When Bi/Au(100) (single adatom) is calculated with transition-state theory on RPBE with r2SCAN+rVV10's prefactor (remark: the same calculation in r2SCAN+rVV10 missed its lab check on barriers), the rate per path of hopping in the easiest direction (25 °C) is 0.27 s⁻¹, the rate per path of hopping in the easiest direction (100 °C) is 100 s⁻¹, the rate per path of hopping in the easiest direction (250 °C) is 85000 s⁻¹ and the rate per path of hopping in the easiest direction (400 °C) is 3.6e+06 s⁻¹.

When the Al monomer on monolayer WS2 is calculated with transition-state theory on rev-vdW-DF2 with r2SCAN+rVV10's prefactor (remark: the same calculation in r2SCAN+rVV10 missed its lab check on barriers), the rate per path of hopping in the easiest direction (25 °C) is 7.8e+09 s⁻¹, the rate per path of hopping in the easiest direction (100 °C) is 2.7e+10 s⁻¹ and the rate per path of hopping in the easiest direction (250 °C) is 1.1e+11 s⁻¹.

We ran transition-state theory on r2SCAN+rVV10 with PBEsol's prefactor on Os/Ru(10-10) (single adatom) (remark: this method missed its lab check on barriers; functionals disagree on its spin; the slab's magnetism may be an artefact) and found that its rate per path of hopping in the easiest direction (25 °C) is 76 s⁻¹, its rate per path of hopping in the easiest direction (100 °C) is 10000 s⁻¹, its rate per path of hopping in the easiest direction (250 °C) is 2.7e+06 s⁻¹ and its rate per path of hopping in the easiest direction (400 °C) is 6e+07 s⁻¹.

When an isolated Ti adatom on Ir(111) under 3% biaxial compressive strain is calculated with transition-state theory on PBEsol with r2SCAN+rVV10's prefactor (remark: not checked against measurements), the rate per path of hopping in the easiest direction (25 °C) is 6.3e+06 s⁻¹, the rate per path of hopping in the easiest direction (100 °C) is 9e+07 s⁻¹, the rate per path of hopping in the easiest direction (250 °C) is 1.9e+09 s⁻¹ and the rate per path of hopping in the easiest direction (400 °C) is 1e+10 s⁻¹.

We ran transition-state theory on r2SCAN+rVV10 on F/W(100) (single adatom) (remark: this method missed its lab check on barriers; the slab's magnetism may be an artefact; the prefactor is assumed, and may be tenfold off) and found that its rate per path of hopping in the easiest direction (25 °C) is 7.9e+10 s⁻¹ and its rate per path of hopping in the easiest direction (100 °C) is 2.4e+11 s⁻¹.

We ran transition-state theory on RPBE on a single W adatom on 3% biaxially tensile-strained Al(111) (remark: not checked against measurements; functionals disagree on its spin; the prefactor is assumed, and may be tenfold off) and found that its rate per path of hopping in the easiest direction (25 °C) is 18 s⁻¹, its rate per path of hopping in the easiest direction (100 °C) is 4600 s⁻¹, its rate per path of hopping in the easiest direction (250 °C) is 2.9e+06 s⁻¹ and its rate per path of hopping in the easiest direction (400 °C) is 1.1e+08 s⁻¹.

When Al/Mo(211) (single adatom) is calculated with transition-state theory on RPBE with r2SCAN+rVV10's prefactor (remark: the same calculation in r2SCAN+rVV10 missed its lab check on barriers), the rate per path of hopping in the easiest direction (25 °C) is 760000 s⁻¹, the rate per path of hopping in the easiest direction (100 °C) is 1.7e+07 s⁻¹, the rate per path of hopping in the easiest direction (250 °C) is 6.1e+08 s⁻¹ and the rate per path of hopping in the easiest direction (400 °C) is 4.4e+09 s⁻¹.

When an isolated Pd adatom on fully H-terminated diamond(111), one H per top C atom is calculated with transition-state theory on HSE06//r2SCAN+rVV10 with r2SCAN+rVV10's prefactor (remark: the same calculation in r2SCAN+rVV10 missed its lab check on barriers; only a scale, as the barrier is under 3 kT), the rate per path of hopping in the easiest direction (25 °C) is 2.7e+11 s⁻¹, the rate per path of hopping in the easiest direction (100 °C) is 3.5e+11 s⁻¹, the rate per path of hopping in the easiest direction (250 °C) is 4.7e+11 s⁻¹ and the rate per path of hopping in the easiest direction (400 °C) is 5.6e+11 s⁻¹.